Simulation summary

trigonal Mg3Zn2CdO6 (#157) | PBEsol+U | calculated band gap E_g: 1.56 eV
hexagonal ZrSiC2 (#186) | HSEsol | calculated band gap E_g: 1.22 eV
monoclinic Cd3AlGaSnO8 (#8), (010)-plane biaxial strain: +2% | HSE06@PBE | calculated band gap E_g: 1.88 eV
monoclinic Hf2Ti2NbN5 (#8), uniaxial strain ε = +1% along [001] | DFT (PBEsol) | calculated band gap E_g: 0.00 eV
trigonal Ga3InSb4 (#156) | DFT (PBEsol) | calculated band gap E_g: 0.00 eV [expt.: Ga0.75In0.25Sb (alloy, F-43m): band gap 0.5 eV (polycrystal, 300 K, electrical and optical)]
Al2NP (P3m1), +2% biaxial strain in the (0001) plane, other dimensions held | r2SCAN meta-GGA (remark: doubtful: so small a gap may close between the k-points) | calculated band gap E_g: 0.04 eV
tetragonal CuBiOTe (#129), (001)-plane biaxial strain: -1% | r2SCAN meta-GGA (remark: doubtful: the gap is so narrow that the bands may be crossed or inverted) | calculated band gap E_g: 0.02 eV [expt.: unstrained CuBiOTe (P4/nmm): band gap 0.4 eV (approximate value)]
orthorhombic W2TeO9 (#65) | HSE06@PBE | calculated band gap E_g: 2.28 eV